First-principles data

pyrite-type palladium diselenide, Pd-site Ti (TiPd), 1-in-8 replacement | rev-vdW-DF2 (remark: doubtful: it includes the strain energy of another functional's geometry) | substitution energy: -1.65 eV
O1-NiO2 (space group P-3m1), Co substituting for Ni, 1 in 18 | rVV10 | substitution energy: -0.47 eV